Computed values

Within DFT (r2SCAN), Sc2GaAlO6 (No. 8) (remark: doubtful: a label or description may not fit the structure that was computed) is found to have a mean distance from the Sc site to its first shell of neighbours of 2.077 Å.
Sc4Se3Te3 (No. 6) was studied in DFT (PBEsol), where its mean distance from the Sc site to its first shell of neighbours equals 2.861 Å.